Computed values

According to MACE-MPA-0 (machine-learned potential), cubic Ca2SiGeO6 in #225 (remark: doubtful: the cell and its end members may not have kept one structure) has an energy of mixing from CaSiO3 and CaGeO3 in the Pm-3m structure of 3.833 meV/atom.